Task: estimate the r²SCAN+SOC result for Y3CuZn2 [P4/mmm].
Answer: density of states within about 0.2 eV of the Fermi level 0.757 states/eV per atom

Q: What does r2SCAN give for TaTiGe2Si2 [Amm2]?
A: The density of states within about 0.2 eV of the Fermi level is 0.478 states/eV per atom, the Drude plasma energy (mean over directions) is 5.115 eV and the resistivity times mean free path, ρλ (mean over directions) is 11.56 10⁻¹⁶ Ω m².

Task: estimate the HSE06 result for MoN [P63/mmc] (ε_biax = -2.4% in the (10-10) plane).
Answer: density of states within about 0.2 eV of the Fermi level 0.284 states/eV per atom, energy relative to the unstrained cell 31.21 meV/atom and mean in-plane stress, positive in tension -21.50 GPa

Q: What does HSE06 give for BP [P63/mmc]?
A: The density of states within about 0.2 eV of the Fermi level is 0.223 states/eV per atom and the mean Fermi velocity is 12.15 10⁵ m/s.

Q: What does LDA give for LaSc2Zn [P4/mmm]?
A: The density of states within about 0.2 eV of the Fermi level is 1.404 states/eV per atom.

Q: What does BEEF-vdW give for Zn4Cu [I4/mmm]?
A: The density of states within about 0.2 eV of the Fermi level is 0.304 states/eV per atom.

Task: estimate the HISS result for Ti8Pd [I4/mmm].
Answer: density of states within about 0.2 eV of the Fermi level 1.163 states/eV per atom

Q: What does WC give for Y2Ir2Cu [Immm] (-4.5% uniaxial strain along [010])?
A: The density of states within about 0.2 eV of the Fermi level is 0.698 states/eV per atom.

Task: estimate the MS0 result for Ti3Te [Pm-3m].
Answer: density of states within about 0.2 eV of the Fermi level 1.252 states/eV per atom

Task: estimate the optB88-vdW result for TiTaWRu [P4mm].
Answer: density of states within about 0.2 eV of the Fermi level 0.652 states/eV per atom and mean Fermi velocity 4.354 10⁵ m/s

Task: estimate the r2SCAN result for CaAu3SnGe [P-6m2].
Answer: density of states within about 0.2 eV of the Fermi level 0.413 states/eV per atom, elastic constant C11 35.92 GPa, elastic constant C12 111.4 GPa, elastic constant C13 73.96 GPa, elastic constant C33 144.9 GPa and elastic constant C44 -0.20 GPa

Task: estimate the HISS+SOC result for HfMo2N2 [Immm].
Answer: density of states within about 0.2 eV of the Fermi level 0.290 states/eV per atom